Simulation summary

## CdSn2ZnO4 (space group P4mm)
rVV10 results
electron effective mass: 0.43 mₑ